Computed values

## WMoIrAg, (001) film, thickness ≈ 10 Å, indices referred to the ordered cell
DFT (r2SCAN) results
calculated band gap: 0.0 eV

## Ti5Zn4Al (P4/mmm, tetragonal)
PET-OMat-S (machine-learned potential) results
formation energy: -0.2 eV/atom